Relaxed structures from a DFT study of these cases:
- a Ga vacancy with added 3 H near the interface of amorphous SiO2 on amorphous InGaZnO4
- a Ga vacancy near the interface of amorphous SiO2 on amorphous InGaZnO4

They can include metastable forms and reference structures, such as a clean host or a free molecule. Learned potentials proposed many of the starting structures, and made any amorphous part.

A periodic cell (Ga19H3In20O150Si35Zn20), relaxed in r2SCAN:
247
Lattice="11 0 0 0 11 0 0 0 26.3236" pbc="T T T"
O 6.884 4.561 -0.001
Si 9.324 10.111 0.087
O 7.628 9.988 0.161
O 4.709 10.302 0.204
O 9.749 0.584 0.444
O 6.721 1.916 0.39
O 1.573 7.483 0.535
O 4.646 3.781 0.587
Zn 0.482 5.798 0.6
Ga 6.298 0.183 0.736
Zn 8.835 2.183 0.66
O 2.163 2.538 0.76
O 2.028 10.441 0.828
In 5.444 5.817 0.956
O 9.583 6.039 1.035
O 10.027 9.071 1.149
O 6.725 7.463 1.166
Ga 0.935 8.795 1.889
Zn 3.031 3.917 2.002
In 8.714 7.602 1.967
In 1.883 1.052 2.222
O 9.071 3.263 2.231
O 1.091 4.781 2.235
O 6.121 10.871 2.51
Zn 4.635 9.471 2.616
O 4.349 5.447 2.705
O 2.679 8.517 2.827
Ga 10.705 3.678 2.917
O 10.937 7.551 3.107
O 6.059 2.922 3.191
O 0.738 10.321 3.173
O 3.525 10.995 3.284
O 0.489 2.093 3.393
O 3.2 2.599 3.476
Zn 7.908 2.547 3.566
Zn 3.679 7.063 3.697
O 8.21 8.615 3.726
Ga 5.616 4.583 3.821
Zn 0.811 5.988 3.914
Zn 7.428 10.361 3.921
In 5.056 1.278 3.993
O 7.079 5.71 3.966
O 5.148 8.295 4.131
Ga 2.277 9.903 4.149
O 8.606 0.876 4.313
O 10.365 4.622 4.541
In 10.7 0.66 4.717
Zn 6.834 7.499 4.815
O 2.451 6.216 4.927
In 10.01 8.262 4.858
Ga 2.631 2.284 5.209
O 6.12 10.945 5.267
O 1.845 0.63 5.42
O 4.836 4.67 5.486
In 8.408 5.053 5.493
O 7.347 3.22 5.606
O 2.77 9.076 5.689
O 10.776 9.873 5.822
Zn 4.993 9.394 5.884
O 4.344 1.99 5.968
O 8.656 7.083 5.983
O 0.271 7.049 6.143
O 10.189 1.944 6.342
O 1.924 3.647 6.271
Zn 10.924 3.748 6.337
Ga 3.197 5.047 6.253
In 8.013 1.337 6.431
Ga 1.985 7.602 6.498
Ga 5.675 3.534 6.764
O 6.197 7.983 6.766
O 8.281 10.433 7.215
In 2.097 10.554 7.269
O 9.502 4.837 7.351
O 3.225 6.5 7.393
Ga 10.092 6.686 7.565
O 4.305 10.18 7.587
Ga 4.63 0.985 7.71
O 6.237 1.876 7.675
O 6.628 4.977 7.671
Ga 7.559 8.809 7.711
Zn 10.12 9.907 7.685
O 4.076 4.007 7.949
Zn 5.351 6.634 7.985
O 1.648 8.657 8.15
O 2.874 1.328 8.28
Zn 10.466 1.745 8.356
O 9.264 8.181 8.387
O 0.431 0.082 8.451
O 8.583 2.283 8.504
Ga 2.519 3.108 8.521
Ga 7.994 4.128 8.688
O 0.679 3.301 8.761
O 0.46 6.179 8.797
In 2.335 7.056 9.413
O 6.921 9.152 9.415
Ga 6.933 1.49 9.53
O 4.477 7.586 9.473
O 5.175 0.694 9.723
Ga 10.884 4.685 9.704
In 4.872 9.579 9.745
Zn 4.953 4.205 9.904
O 6.738 3.332 9.967
O 9.055 5.02 9.979
Zn 1.007 9.719 10.002
O 3.264 3.086 10.311
O 3.351 5.657 10.616
H 8.95 5.897 10.555
In 8.602 8.979 10.629
O 10.242 10.271 10.62
O 6.104 5.793 10.678
O 2.929 10.101 10.663
In 3.187 1.117 10.878
O 7.833 0.846 11.012
O 1.409 8.067 11.118
O 9.866 2.639 11.366
O 0.625 4.958 11.355
H 6.73 5.455 11.357
Ga 4.689 6.696 11.404
O 9.164 7.112 11.46
Ga 10.424 0.871 11.576
Zn 2.474 4.263 11.62
O 1.226 1.364 11.812
In 7.821 2.851 11.851
O 4.708 8.456 12.035
In 0.163 6.849 12.322
O 5.724 2.558 12.396
O 7.497 9.259 12.444
Zn 10.865 3.753 12.69
O 7.432 4.74 12.734
In 2.683 8.94 12.736
Zn 7.867 0.161 12.947
O 3.623 1.03 12.964
H 8.272 5.103 13.068
O 4.458 5.686 13.151
O 9.872 10.987 13.187
Zn 8.464 7.764 13.299
O 5.967 0.051 13.495
Si 5.126 1.46 13.484
O 2.291 4.226 13.511
O 2.108 6.927 13.463
Ga 5.794 9.143 13.452
O 10.107 5.419 13.611
O 10.339 8.349 13.595
O 1.285 10.188 13.783
In 1.726 1.44 13.905
O 8.209 2.009 13.857
Si 2.99 5.638 13.955
Si 10.698 9.857 14.037
O 10.855 2.506 14.133
In 5.759 4.14 14.053
O 6.754 7.777 14.385
O 4.086 9.204 14.476
O 5.091 2.342 14.819
Si 9.404 2.419 14.883
Si 9.729 5.344 15.196
O 9.039 3.908 15.449
O 6.289 5.346 15.548
O 3.338 5.678 15.537
O 8.663 6.543 15.486
Si 7.028 6.736 15.632
O 10.21 9.99 15.579
O 2.159 1.909 15.798
O 0.043 5.514 16.108
Si 4.049 9.66 16.055
O 9.589 1.466 16.169
O 5.344 10.597 16.258
O 2.715 10.453 16.491
O 7.833 10.64 16.647
Si 9.416 10.93 16.626
Si 2.468 0.979 17.049
O 4.398 3.743 17.008
Si 3.568 5.112 17.038
O 6.65 7.419 17.048
O 4.211 8.421 17.067
Si 6.443 0.166 17.281
O 6.301 1.777 17.393
Si 0.553 5.4 17.63
O 2.088 4.894 17.686
O 3.764 1.413 17.936
Si 4.94 2.52 17.895
Si 5.253 7.485 17.87
O 4.45 6.092 17.989
O 1.248 1.018 18.105
O 10.007 10.676 18.104
O 0.472 6.895 18.265
O 10.585 4.42 18.487
O 6.276 10.579 18.787
Si 10.957 0.657 18.971
O 10.062 1.964 19.315
O 5.689 8.072 19.327
O 5.285 3.083 19.385
O 2.497 7.997 19.608
Si 1.03 7.306 19.712
Si 10.346 3.474 19.777
Si 5.738 9.592 19.93
O 0.415 10.957 20.345
O 4.197 9.884 20.353
O 3.115 4.102 20.46
O 0.046 8.351 20.458
O 1.176 5.973 20.608
O 0.67 3.428 20.704
Si 4.69 3.846 20.657
O 9.12 4.029 20.706
O 5.342 5.318 20.881
Si 3.232 8.705 20.875
Si 1.728 4.554 21.121
Si 0.549 9.665 21.282
O 6.583 9.761 21.295
O 4.004 7.557 21.73
O 2.076 9.399 21.766
O 4.934 2.979 22.002
Si 5.021 6.355 22.079
Si 8.808 3.926 22.288
O 6.451 6.971 22.472
O 7.517 2.999 22.553
O 10.707 9.894 22.618
O 1.893 4.703 22.719
Si 6.641 10.348 22.82
O 5.989 0.825 22.927
O 8.88 8.034 22.851
Si 6.067 2.425 23.005
O 10.139 3.4 23.042
O 8.524 5.391 22.985
O 8.223 10.581 23.128
Si 7.852 6.858 23.224
O 4.379 5.503 23.329
Si 9.375 9.493 23.392
Si 2.921 5.04 23.906
O 5.977 9.368 23.902
O 5.74 2.921 24.519
Si 10.566 3.436 24.609
O 2.401 6.34 24.742
O 2.965 3.683 24.808
O 7.608 6.907 24.84
O 0.732 2.345 24.861
O 9.707 9.471 24.968
O 2.852 9.086 25.118
O 2.993 0.92 25.184
O 10.916 4.932 25.191
O 9.137 3.185 25.377
Si 2.243 2.369 25.465
In 8.725 5.28 25.685
Si 2.779 7.568 25.734
In 6.231 8.432 25.668
Si 3.133 10.471 25.954
Si 5.938 3.234 26.091
O 4.336 7.287 26.225

A periodic cell (Ga19H3In20O150Si35Zn20), relaxed in r2SCAN:
247
Lattice="11 0 0 0 11 0 0 0 26.3236" pbc="T T T"
Si 9.325 10.074 0.105
O 4.751 10.29 0.084
O 7.632 9.963 0.162
O 9.763 0.549 0.437
O 6.73 1.893 0.388
O 1.553 7.474 0.509
Zn 8.849 2.151 0.623
O 4.647 3.754 0.563
Zn 0.462 5.779 0.594
Ga 6.297 0.159 0.716
O 2.173 2.511 0.721
O 2.091 10.432 0.799
In 5.415 5.798 0.926
O 9.556 6.024 0.993
O 6.648 7.475 1.166
O 10.006 9.036 1.18
In 8.646 7.565 1.912
Ga 0.94 8.718 1.895
Zn 3.017 3.878 1.979
In 1.92 1.01 2.19
O 9.059 3.24 2.192
O 1.083 4.735 2.202
O 6.104 10.791 2.481
O 4.326 5.403 2.678
Zn 4.665 9.374 2.659
O 2.744 8.454 2.799
Ga 10.708 3.613 2.866
O 6.034 2.851 3.149
O 10.992 7.469 3.082
O 0.763 10.237 3.138
O 0.462 2.009 3.306
O 3.554 10.931 3.278
O 3.161 2.533 3.437
Zn 7.892 2.494 3.505
Zn 3.698 7.002 3.73
O 8.203 8.544 3.688
Ga 5.591 4.517 3.776
Zn 7.449 10.291 3.848
O 7.049 5.64 3.914
Zn 0.833 5.905 3.919
In 5.067 1.209 3.984
Ga 2.3 9.844 4.119
O 8.605 0.819 4.235
O 5.176 8.224 4.213
O 10.384 4.529 4.505
In 10.694 0.595 4.651
In 10.016 8.176 4.793
O 2.465 6.141 4.939
Zn 6.873 7.417 4.86
Ga 2.601 2.211 5.181
O 6.201 10.89 5.254
O 1.808 0.549 5.37
O 4.805 4.58 5.441
In 8.424 4.941 5.389
O 7.353 3.137 5.545
O 2.723 9.008 5.661
O 10.591 9.84 5.783
O 4.315 1.903 5.901
O 8.659 6.948 5.859
Zn 5.064 9.341 5.918
O 0.271 6.979 6.091
O 1.885 3.578 6.234
In 7.992 1.209 6.347
O 10.185 1.844 6.306
Zn 10.899 3.649 6.311
Ga 3.19 4.954 6.277
Ga 1.992 7.516 6.478
Ga 5.667 3.468 6.701
O 6.242 7.949 6.87
In 2.062 10.476 7.233
O 9.478 4.758 7.316
O 3.237 6.428 7.404
Ga 10.052 6.615 7.476
O 8.181 10.486 7.525
O 6.203 1.809 7.555
O 6.58 4.897 7.633
O 4.282 10.113 7.554
Ga 4.572 0.933 7.67
Zn 10.074 9.806 7.668
O 4.029 3.912 7.91
Ga 7.534 8.775 7.909
Zn 5.297 6.598 7.998
O 2.805 1.278 8.149
O 1.637 8.583 8.091
Zn 10.445 1.641 8.335
O 9.254 8.095 8.274
O 8.573 2.212 8.405
O 0.396 10.963 8.448
Ga 2.475 3.014 8.54
Ga 7.962 4.013 8.573
O 0.634 3.226 8.816
O 0.407 6.132 8.757
Ga 6.942 1.403 9.327
In 2.249 7.072 9.42
O 4.421 7.57 9.51
O 5.138 0.668 9.596
O 6.904 9.034 9.628
Ga 10.846 4.668 9.678
Zn 4.954 4.099 9.831
In 4.83 9.57 9.76
O 6.722 3.207 9.877
O 8.967 4.978 9.885
Zn 1.03 9.881 10.11
O 3.253 3.1 10.3
O 5.949 5.631 10.668
O 3.127 5.741 10.742
O 7.706 0.67 10.828
H 8.59 4.847 10.777
H 8.864 6.975 10.769
O 2.967 10.249 10.789
O 10.365 10.543 10.832
In 8.46 9.689 10.879
In 3.478 1.226 11.148
O 1.405 8.177 11.121
O 0.425 5.002 11.396
H 6.548 5.199 11.379
Ga 4.615 6.68 11.377
O 9.22 7.574 11.44
O 9.665 2.611 11.459
Zn 2.256 4.221 11.569
Ga 10.609 1.064 11.864
In 7.57 2.554 11.854
O 1.347 1.732 11.963
O 5.448 2.082 12.117
O 4.747 8.469 12.059
In 0.236 6.961 12.382
O 7.386 4.523 12.488
Zn 10.317 3.974 12.669
In 2.725 9.023 12.764
O 7.568 9.44 12.769
O 4.502 5.73 13.161
O 3.521 0.953 13.319
O 9.916 0.097 13.389
Zn 8.49 7.8 13.391
O 2.374 4.202 13.513
O 2.142 6.914 13.46
Ga 5.778 9.132 13.535
Si 5.07 1.423 13.575
Zn 7.917 0.136 13.733
O 10.023 5.66 13.658
O 10.329 8.409 13.667
O 5.94 0.052 13.782
O 1.322 10.152 13.774
Si 3.049 5.644 13.95
In 1.833 2.098 14.018
O 8.145 2.051 14.02
In 5.988 4.338 13.989
O 10.768 2.736 14.119
Si 10.782 9.898 14.125
O 6.738 7.686 14.356
O 4.095 9.147 14.551
O 5.218 2.575 14.667
Si 9.387 2.549 14.965
Si 9.694 5.481 15.248
O 8.996 4.039 15.498
O 3.357 5.672 15.538
O 6.326 5.367 15.667
O 8.659 6.663 15.672
Si 7.016 6.784 15.704
O 10.304 10.036 15.686
O 2.061 2.098 15.999
O 0.055 5.586 16.105
Si 4 9.688 16.098
O 9.672 1.56 16.211
O 5.332 10.564 16.343
O 2.701 10.573 16.443
O 7.856 10.757 16.496
Si 9.46 0.014 16.65
O 4.395 3.741 17.038
Si 3.575 5.115 17.042
O 6.541 7.576 17.023
Si 2.432 1.039 17.125
O 4.071 8.481 17.163
Si 6.476 0.175 17.273
O 6.282 1.779 17.387
Si 0.572 5.473 17.626
O 2.088 4.917 17.681
Si 4.94 2.53 17.933
Si 5.171 7.547 17.893
O 3.753 1.433 18.002
O 4.443 6.114 17.987
O 1.238 0.94 18.21
O 9.901 10.762 18.174
O 0.551 6.974 18.254
O 10.566 4.532 18.487
O 6.433 10.559 18.773
Si 10.895 0.708 19.041
O 10.043 2.062 19.298
O 5.67 8.094 19.346
O 5.336 3.099 19.405
O 2.574 8.087 19.611
Si 1.122 7.37 19.702
Si 10.327 3.57 19.765
Si 5.822 9.616 19.927
O 0.263 0.027 20.45
O 3.116 4.029 20.434
O 4.295 9.972 20.363
O 0.127 8.394 20.464
O 1.294 6.022 20.569
O 0.651 3.501 20.68
Si 4.696 3.855 20.662
O 9.11 4.121 20.708
O 5.271 5.361 20.864
Si 3.297 8.811 20.877
Si 1.759 4.575 21.089
Si 0.572 9.711 21.314
O 6.688 9.76 21.277
O 2.134 9.548 21.721
O 4.029 7.648 21.756
O 4.957 3.004 22.012
Si 5.007 6.4 22.074
Si 8.818 3.953 22.29
O 6.468 6.957 22.439
O 7.537 3.01 22.531
O 1.912 4.713 22.687
O 10.784 9.817 22.697
Si 6.715 10.352 22.802
O 6.046 0.824 22.884
O 8.886 8.022 22.86
Si 6.097 2.424 22.993
O 10.155 3.411 23.015
O 8.523 5.39 23.048
O 8.294 10.584 23.134
Si 7.84 6.867 23.241
O 4.373 5.546 23.326
Si 9.412 9.463 23.421
Si 2.92 5.048 23.889
O 6.037 9.359 23.859
O 5.769 2.896 24.511
Si 10.575 3.419 24.586
O 2.367 6.337 24.719
O 0.745 2.332 24.821
O 2.973 3.684 24.777
O 7.57 6.915 24.85
O 9.713 9.413 24.999
O 3.006 0.914 25.126
O 2.844 9.075 25.076
O 10.915 4.91 25.181
O 9.141 3.152 25.34
Si 2.256 2.359 25.427
In 8.715 5.253 25.636
Si 2.757 7.564 25.704
In 6.183 8.446 25.652
Si 3.156 10.466 25.898
Si 5.951 3.212 26.086
O 4.311 7.269 26.188
O 6.886 4.546 26.318

A periodic cell (Ga19H3In20O150Si35Zn20, charge +3, net moment 1 μB), relaxed in r2SCAN:
247
Lattice="11 0 0 0 11 0 0 0 26.3236" pbc="T T T"
Si 9.329 10.089 0.088
O 7.638 9.963 0.152
O 4.701 10.249 0.223
O 6.73 1.883 0.404
O 9.752 0.549 0.539
O 1.573 7.445 0.518
Zn 8.828 2.156 0.63
O 4.661 3.749 0.581
Zn 0.471 5.768 0.565
Ga 6.3 0.146 0.721
O 2.168 2.492 0.73
O 2.019 10.378 0.812
In 5.439 5.791 0.902
O 9.557 5.98 1.002
O 10.019 9.027 1.141
O 6.658 7.48 1.172
Ga 0.953 8.746 1.84
Zn 3.046 3.866 1.945
In 8.659 7.565 1.88
In 1.873 1.003 2.176
O 9.067 3.184 2.241
O 1.099 4.723 2.19
Zn 4.617 9.42 2.54
O 6.111 10.819 2.506
O 4.363 5.422 2.679
O 2.755 8.472 2.8
Ga 10.727 3.619 2.868
O 0.011 7.487 3.055
O 6.059 2.866 3.182
O 0.744 10.24 3.167
O 3.521 10.959 3.26
O 0.482 2.024 3.374
O 3.187 2.564 3.451
Zn 7.894 2.462 3.553
Zn 3.731 7.019 3.685
O 8.222 8.547 3.69
Ga 5.603 4.535 3.783
Zn 0.874 5.923 3.858
Zn 7.406 10.267 3.881
In 5.04 1.23 3.96
O 7.062 5.668 3.957
Ga 2.3 9.845 4.112
O 5.189 8.282 4.194
O 8.559 0.791 4.333
O 10.402 4.546 4.493
In 10.687 0.583 4.675
Zn 6.881 7.445 4.846
In 10.043 8.19 4.761
O 2.495 6.166 4.917
Ga 2.596 2.226 5.164
O 6.135 10.861 5.261
O 1.808 0.57 5.407
In 8.442 4.958 5.378
O 4.835 4.594 5.458
O 7.349 3.144 5.593
O 2.792 9.04 5.671
O 10.695 9.809 5.804
O 4.303 1.901 5.924
O 8.702 6.998 5.933
Zn 4.967 9.324 5.895
O 0.309 7.004 6.056
Ga 3.208 4.981 6.247
O 1.911 3.575 6.283
Zn 10.913 3.62 6.269
O 10.178 1.814 6.362
In 8.012 1.276 6.454
Ga 2.018 7.541 6.454
Ga 5.699 3.501 6.731
O 6.204 7.948 6.859
O 9.511 4.713 7.223
In 2.037 10.507 7.245
O 3.238 6.445 7.396
Ga 10.107 6.509 7.383
O 8.228 10.383 7.383
O 6.182 1.823 7.639
Zn 10.082 9.903 7.626
O 4.318 10.154 7.555
Ga 4.546 0.981 7.65
O 6.585 4.898 7.71
O 4.04 3.937 7.906
Ga 7.441 8.817 7.892
Zn 5.318 6.569 8.027
O 1.621 8.613 8.091
O 2.796 1.28 8.266
Zn 10.428 1.712 8.41
O 9.215 7.982 8.374
O 0.376 -0.001 8.493
O 8.514 2.204 8.502
Ga 2.442 3.081 8.457
Ga 7.979 4.08 8.712
O 0.404 6.15 8.733
O 0.625 3.256 8.816
H 9.292 7.742 9.317
In 2.256 7.042 9.379
Ga 6.827 1.487 9.458
O 4.409 7.62 9.482
O 6.886 9.139 9.615
O 5.061 0.695 9.706
Ga 10.757 4.69 9.669
Zn 4.894 4.197 9.817
In 4.775 9.603 9.761
O 8.99 4.941 9.93
O 6.646 3.265 10.023
Zn 0.916 9.735 10.041
O 3.218 3.11 10.266
O 3.269 5.704 10.627
O 6.004 5.788 10.555
O 2.841 10.133 10.708
In 3.1 1.151 10.841
O 10.239 10.442 10.775
O 7.597 0.785 10.99
In 8.289 9.785 11.014
H 6.745 5.482 11.112
O 1.351 8.085 11.098
O 0.521 5.012 11.346
Ga 4.649 6.745 11.344
O 9.762 2.589 11.45
Zn 2.345 4.281 11.527
O 9.154 7.647 11.568
Ga 10.526 0.952 11.808
O 1.246 1.617 11.901
In 7.761 2.78 11.853
O 4.722 8.508 12.054
In 0.181 6.892 12.358
O 5.713 2.632 12.577
Zn 10.645 3.865 12.635
O 7.444 4.749 12.652
In 2.661 8.979 12.735
O 3.571 1.083 12.947
O 7.516 9.485 12.924
H 8.272 5.143 12.979
O 4.448 5.726 13.104
O 9.855 0.067 13.358
Si 5.019 1.47 13.527
O 2.335 4.175 13.468
O 2.098 6.893 13.456
Zn 8.456 7.874 13.549
O 10.009 5.545 13.608
O 10.346 8.405 13.635
Ga 5.709 9.146 13.58
O 5.877 0.134 13.715
O 1.304 10.214 13.733
Zn 7.857 0.233 13.836
In 1.836 1.972 13.923
Si 3.002 5.619 13.934
O 8.186 2.139 14.009
In 5.823 4.355 13.99
Si 10.766 9.913 14.108
O 10.835 2.703 14.162
O 6.609 7.654 14.38
O 4.031 9.197 14.526
O 4.915 2.564 14.743
Si 9.432 2.567 14.989
Si 9.72 5.476 15.228
O 9.055 4.044 15.548
O 3.406 5.595 15.498
O 8.636 6.678 15.493
O 6.375 5.271 15.651
Si 6.983 6.733 15.691
O 10.292 10.022 15.66
O 2.351 1.995 15.847
O 0.057 5.665 16.088
Si 3.997 9.646 16.115
O 9.679 1.538 16.197
O 5.334 10.536 16.302
O 7.847 10.758 16.445
O 2.691 10.489 16.524
Si 9.456 10.998 16.647
O 4.399 3.696 17.043
Si 3.568 5.07 17.037
Si 2.478 1.002 17.109
O 6.584 7.454 17.062
O 4.131 8.399 17.11
Si 6.468 0.142 17.267
O 6.259 1.746 17.374
O 2.066 4.878 17.619
Si 0.566 5.486 17.622
Si 5.194 7.48 17.915
O 1.161 1.072 18.027
O 3.75 1.4 18.042
Si 4.94 2.502 17.976
O 4.435 6.061 17.983
O 9.904 10.76 18.162
O 0.581 6.975 18.255
O 10.556 4.534 18.46
O 6.436 10.504 18.748
Si 10.91 0.745 18.988
O 10.033 2.069 19.29
O 5.342 3.093 19.425
O 5.676 8.06 19.35
O 2.591 8.061 19.627
Si 1.123 7.374 19.717
Si 10.326 3.581 19.757
Si 5.82 9.586 19.932
O 0.419 0.048 20.338
O 4.293 9.952 20.346
O 3.125 4.086 20.4
O 0.13 8.425 20.439
O 1.257 6.029 20.595
O 0.662 3.503 20.654
Si 4.696 3.878 20.671
O 9.118 4.133 20.709
O 5.305 5.369 20.879
Si 3.304 8.796 20.895
Si 1.76 4.582 21.084
Si 0.598 9.747 21.269
O 6.676 9.741 21.285
O 2.137 9.529 21.738
O 4.052 7.648 21.778
O 4.921 3.026 22.026
Si 5.032 6.402 22.095
Si 8.814 3.959 22.287
O 7.511 3.048 22.532
O 6.489 6.971 22.474
O 10.74 9.931 22.603
O 1.934 4.679 22.684
O 6.02 0.839 22.841
Si 6.681 10.364 22.801
O 8.918 8.052 22.875
Si 6.076 2.434 22.981
O 10.139 3.382 23.016
O 8.557 5.4 23.069
O 8.252 10.601 23.15
Si 7.879 6.886 23.243
O 4.391 5.54 23.343
Si 9.418 9.522 23.387
Si 2.941 5.015 23.886
O 5.981 9.41 23.888
O 5.76 2.87 24.518
Si 10.584 3.385 24.575
O 2.373 6.287 24.739
O 0.753 2.302 24.823
O 2.988 3.65 24.784
O 7.615 6.937 24.861
O 9.765 9.518 24.965
O 2.849 9.046 25.093
O 3.008 0.874 25.176
O 10.911 4.886 25.17
Si 2.264 2.332 25.428
O 9.163 3.126 25.364
In 8.726 5.245 25.602
In 6.198 8.425 25.629
Si 2.771 7.526 25.7
Si 3.129 10.423 25.932
Si 5.954 3.199 26.08
O 4.33 7.252 26.184
O 6.902 4.528 26.307

A periodic cell (Ga19H3In20O150Si35Zn20, charge +4), relaxed in r2SCAN:
247
Lattice="11 0 0 0 11 0 0 0 26.3236" pbc="T T T"
Si 9.309 10.07 0.103
O 7.623 9.949 0.163
O 4.71 10.231 0.213
O 6.732 1.87 0.405
O 9.737 0.532 0.546
O 1.564 7.439 0.523
Zn 8.823 2.144 0.641
O 4.663 3.733 0.584
Zn 0.468 5.76 0.573
Ga 6.292 0.138 0.733
O 2.175 2.478 0.736
O 2.033 10.365 0.818
In 5.434 5.777 0.901
O 9.551 5.972 0.996
O 6.641 7.471 1.189
O 10.004 9.019 1.164
Ga 0.96 8.735 1.85
In 8.641 7.546 1.885
Zn 3.05 3.849 1.951
In 1.9 0.989 2.185
O 1.095 4.706 2.193
O 9.072 3.162 2.251
O 6.119 10.795 2.517
Zn 4.635 9.388 2.563
O 4.358 5.398 2.68
O 2.76 8.45 2.811
Ga 10.731 3.596 2.879
O 0.02 7.471 3.064
O 6.07 2.84 3.187
O 0.767 10.235 3.159
O 3.54 10.932 3.28
O 0.503 2.011 3.387
O 3.204 2.541 3.459
Zn 7.905 2.433 3.569
Zn 3.738 6.995 3.692
O 8.219 8.506 3.71
Ga 5.597 4.507 3.78
Zn 0.879 5.901 3.849
Zn 7.423 10.241 3.884
In 5.063 1.201 3.978
O 7.06 5.635 3.97
Ga 2.309 9.82 4.122
O 5.194 8.254 4.198
O 8.598 0.756 4.315
O 10.392 4.526 4.504
In 10.708 0.548 4.665
In 10.036 8.14 4.773
O 2.49 6.148 4.924
Zn 6.87 7.409 4.857
Ga 2.617 2.209 5.175
O 6.177 10.861 5.286
O 1.832 0.553 5.418
In 8.417 4.921 5.403
O 4.827 4.561 5.455
O 7.359 3.08 5.595
O 2.806 9.013 5.681
O 10.777 9.755 5.769
O 4.326 1.886 5.946
Zn 5 9.313 5.908
O 8.698 6.961 5.962
O 0.298 6.962 6.084
Zn 10.917 3.59 6.241
O 1.915 3.549 6.298
Ga 3.21 4.96 6.256
In 7.981 1.177 6.43
O 10.186 1.777 6.357
Ga 2.012 7.512 6.436
Ga 5.692 3.446 6.719
O 6.205 7.9 6.858
O 9.503 4.658 7.244
In 2.098 10.481 7.24
O 8.315 10.267 7.285
O 3.219 6.426 7.404
Ga 10.1 6.465 7.416
Zn 10.156 9.816 7.582
O 4.325 10.126 7.586
Ga 4.571 0.949 7.68
O 6.206 1.771 7.662
O 6.614 4.857 7.656
O 4.054 3.921 7.912
Ga 7.472 8.755 7.867
Zn 5.314 6.532 8.033
O 1.583 8.605 8.093
O 2.826 1.258 8.292
Zn 10.448 1.683 8.369
O 9.192 7.893 8.437
O 8.541 2.111 8.49
Ga 2.46 3.057 8.471
O 0.394 10.978 8.468
Ga 8.007 4.008 8.634
O 0.388 6.09 8.76
O 0.643 3.204 8.855
In 2.233 7.028 9.367
H 9.214 7.632 9.389
Ga 6.864 1.431 9.498
O 4.406 7.593 9.483
O 6.915 9.225 9.553
Ga 10.759 4.628 9.708
O 5.109 0.669 9.763
Zn 4.93 4.137 9.823
In 4.804 9.57 9.795
O 6.685 3.236 9.953
O 8.975 4.773 9.964
Zn 0.987 9.756 10.003
O 3.246 3.119 10.28
O 5.96 5.748 10.545
O 3.22 5.722 10.642
O 2.86 10.15 10.707
O 10.368 10.537 10.741
In 3.192 1.161 10.897
In 8.445 9.716 10.897
O 7.755 0.788 11.024
H 6.738 5.505 11.081
O 1.339 8.122 11.061
O 0.5 5.043 11.374
Ga 4.627 6.72 11.371
O 9.124 7.712 11.445
O 9.846 2.655 11.513
Zn 2.321 4.28 11.515
Ga 10.623 1.014 11.836
In 7.814 2.926 11.774
O 1.329 1.689 11.941
O 4.716 8.508 12.042
In 0.054 6.999 12.286
O 5.794 2.587 12.457
Zn 10.709 3.934 12.735
O 7.413 4.802 12.678
In 2.645 8.973 12.739
O 7.477 9.555 12.771
O 3.635 1.082 12.983
H 8.236 5.186 13.033
O 4.422 5.729 13.106
O 9.831 0.026 13.268
Zn 8.427 7.914 13.302
O 2.062 6.926 13.407
Zn 7.867 0.322 13.493
Si 5.096 1.551 13.527
O 2.288 4.213 13.463
O 9.988 5.585 13.612
Ga 5.705 9.197 13.554
O 5.938 0.168 13.725
O 10.306 8.392 13.738
O 1.266 10.219 13.687
Si 2.964 5.665 13.922
In 1.945 2.04 13.964
O 8.215 2.141 13.968
In 5.784 4.293 14.005
Si 10.743 9.904 14.119
O 10.843 2.673 14.166
O 6.71 7.734 14.289
O 4.046 9.243 14.511
O 4.9 2.561 14.763
Si 9.428 2.575 14.994
Si 9.697 5.514 15.238
O 9.028 4.061 15.499
O 3.336 5.648 15.49
O 6.313 5.382 15.578
O 8.628 6.69 15.57
Si 6.99 6.809 15.641
O 10.294 10.127 15.655
O 2.124 2.134 15.943
O 0.043 5.651 16.094
Si 3.984 9.739 16.092
O 9.639 1.589 16.237
O 5.332 10.594 16.301
O 2.681 10.625 16.417
O 7.841 10.767 16.53
Si 9.432 0.039 16.675
Si 3.539 5.135 17.027
O 6.497 7.584 16.954
Si 2.433 1.082 17.12
O 4.416 3.793 17.05
O 4.048 8.515 17.125
Si 6.458 0.201 17.279
O 6.265 1.81 17.358
O 2.055 4.908 17.64
Si 0.547 5.496 17.631
Si 4.95 2.572 17.948
O 4.394 6.159 17.947
Si 5.145 7.577 17.865
O 3.742 1.485 17.988
O 1.192 1.053 18.137
O 9.921 10.772 18.177
O 0.554 6.984 18.268
O 10.539 4.54 18.468
O 6.371 10.602 18.777
Si 10.891 0.75 19.037
O 10.015 2.08 19.308
O 5.663 8.121 19.303
O 5.339 3.117 19.419
O 2.573 8.074 19.642
Si 1.106 7.38 19.727
Si 10.31 3.595 19.768
Si 5.791 9.629 19.926
O 0.362 0.063 20.405
O 3.112 4.083 20.409
O 4.269 9.97 20.375
O 0.115 8.431 20.456
O 1.253 6.037 20.609
O 0.646 3.511 20.663
Si 4.686 3.887 20.669
O 9.106 4.15 20.726
O 5.284 5.382 20.877
Si 3.286 8.803 20.911
Si 1.749 4.585 21.091
Si 0.58 9.742 21.301
O 6.66 9.744 21.281
O 4.043 7.658 21.788
O 2.121 9.534 21.76
O 4.923 3.033 22.022
Si 5.015 6.405 22.098
Si 8.806 3.954 22.3
O 7.512 3.033 22.542
O 6.475 6.966 22.482
O 10.737 9.908 22.647
O 1.92 4.672 22.695
O 6.01 0.836 22.843
Si 6.671 10.365 22.794
O 8.905 8.034 22.883
Si 6.07 2.432 22.979
O 10.132 3.373 23.026
O 8.539 5.385 23.107
O 8.243 10.586 23.155
O 4.379 5.541 23.348
Si 7.859 6.877 23.257
Si 9.402 9.498 23.403
Si 2.934 5.006 23.89
O 5.981 9.402 23.886
O 5.757 2.862 24.52
Si 10.591 3.37 24.577
O 0.76 2.292 24.829
O 2.99 3.641 24.79
O 2.359 6.271 24.753
O 7.592 6.937 24.875
O 9.735 9.491 24.984
O 2.848 9.033 25.093
O 3.015 0.863 25.179
O 10.906 4.877 25.174
Si 2.271 2.32 25.433
O 9.179 3.118 25.387
In 8.717 5.24 25.593
In 6.175 8.421 25.642
Si 2.763 7.515 25.704
Si 3.133 10.41 25.931
Si 5.955 3.185 26.081
O 4.321 7.239 26.188
O 6.904 4.515 26.313
